Calculated properties

BaSrLa2N2O2 (space group R3m), R3m order with 10% unlike pairs by r2SCAN -> formation energy -2.17 eV per atom